BaAcMnO4 in I4mm was studied in r²SCAN+U, where its theoretical band gap equals 0.00 eV.